cubic antiperovskite Ca3GeO, Si at the O position, sublattice concentration 1/8; r²SCAN; lattice constant a 4.802 Å; mean distance from the doped site to its 6 nearest neighbours 2.585 Å; change in volume per atom 6.354 %